Simulation summary

DFT-LDA run on GaAl2In3N6 (C2/m) (remark: doubtful: it includes the strain energy of another functional's geometry) finished: energy of mixing from InAlN2 and InGaN2 in the R-3m structure = 3.658 meV/atom